Computed values

With RPBE, we obtain for RuZn3(10-10) (#194) a RPBE adsorption energy of H of -0.33 eV, a RPBE adsorption energy of S of -0.85 eV and a ΔE_H* − ΔE_S* (RPBE) of 0.52 eV. With RPBE, we obtain for the (001) surface of Hf3Zr3Os4Tl3 (I4mm) (slab: large) a RPBE adsorption energy of H of -0.36 eV. Calculations on the (103) surface of CsHg4 (I4/mmm) with RPBE (remark: relaxed again to an a axis 20% longer than its try's) yield a RPBE adsorption energy of H of 0.62 eV. Calculations on E-phase TiNiSi(210) (slab: large) with RPBE yield a RPBE adsorption energy of H of -0.73 eV.